A Ga atom (bonded to 5 O; 3.29 Å from the defect) at an O vacancy (charge +2; the missing O was bonded to 2 In and 2 Ga; nearest metals In at 2.2 Å, Ga at 2.3 Å, Ga at 2.4 Å, In at 2.7 Å and Ga at 3.3 Å) in amorphous InGaZnO4 was studied in HSE06 on r2SCAN geometries (remark: such values missed their lab check; a learned potential made the glass), where its C_Q(⁷¹Ga) equals 15.7 MHz.
A surface Ta atom (bonded to 5 N, and to C of the adsorbate; 2.6 Å below the adsorbate-free surface's top heavy atom) beside reacted CF2 (split into C (on N and Ta) and 2 × F (on Ta)) on TaN(100) (cubic, clean, distorted) (adsorbed at an areal density of 0.65/nm²) was studied in r2SCAN ΔSCF on r2SCAN+rVV10 geometries (remark: its lab check passed, but had no case like this; the thin slab distorts; the surface is metastable, as it has a lower form; the slab is probably too thin, so it may be 0.4 eV off; other products may be lower), where its Ta 4f7/2 core-level shift with respect to the substrate line equals -0.61 eV, its Ta 4f7/2 core-level shift excluding final-state screening, relative to the same line of the substrate equals -0.86 eV and its screening component of the substrate-referenced tantalum 4f7/2 binding-energy shift equals 0.25 eV.
Within RPBE//r2SCAN+rVV10, the removal of one surface atom as Nb(g) on initially clean Nb(110) after adsorption of 3.3 O atoms per nm² (simulation cell with a 0.92 nm² cross-section parallel to the surface) (remark: not checked against measurements; an upper bound) is found to have a removal energy at the easiest site found, with any ligands taken from the surface of 7.59 eV.
The reaction Si2Cl6(g) → Si2Cl5* + Cl* (dissociative adsorption) at neighbouring atoms of two dimers in one row (bare Si and bare Si) on otherwise H-passivated Si(001)-2×1 surface (cell cross-section 2.36 nm² parallel to the surface) was studied in HSE06-D3(BJ)//r2SCAN+rVV10 (remark: not checked against measurements), where its adsorption energy prior to reaction, negative for binding equals -0.81 eV and its reaction energy with the separated reactants as the zero of energy, to the product equals -3.10 eV.
Within DFT-r2SCAN, a freestanding 0.71 nm (0001) film of WC in P-6m2 (5 atomic layers thick, W-terminated top and bottom, top side covered with 6.8 ordered N adatoms per nm²) is found to have a DOS at E_F per conductor atom of 0.329 states/(eV atom).
Within HSE06-D3(BJ)//r2SCAN+rVV10, the etch step *In + *PH2 + HBr(g) → *In-Br + PH3(g) (HBr turning PH2 into PH3; once the site has reacted with 2 HBr) on clean InP(110) surface (simulation cell with a 1.47 nm² cross-section parallel to the surface) (remark: not checked against measurements; other bonds change too; the reference surface relaxed to a lower form) is found to have a ΔE_rxn (separated reactants → separated products, most favourable site found) of -0.90 eV.
C interstitial near the interface of SiO₂ on the (0001) and (000-1) faces of 4H-SiC, model 3 (5.4 Å from interface 2 into the 4H-SiC, C-face (000-1) 4H-SiC in contact with SiO₂, 1×C + 2×Si bonds for Q = +2, 4×Si bonds for Q = -2) was studied in HISS (remark: one site in one model; shallow levels aren't counted; the defect moves or rebonds away from this site; its depth differs with its charge), where its equilibrium defect charge at E_F − E_V = 0, referenced to the 4H-SiC valence band equals 2 e and its stable charge state for E_F at the 4H-SiC conduction band minimum equals -2 e.
Within r2SCAN+rVV10, the band of the scissor of CH2 bonded to C and Ir (mixed with the C-C stretch of CH2 bonded to C and Ir; one mode per cell) at the reacting site after the step Pt(MeCp)Me3 → C9H15Pt* + H* (Pt(MeCp)Me3 dissociates at a C-H bond of the ring's methyl) on bare Ir(111) (1.0 nm² cell) (remark: such values missed their lab check in r2SCAN+rVV10; the product may have lower forms) is found to have a vibrational frequency in the harmonic approximation of 1463 cm-1.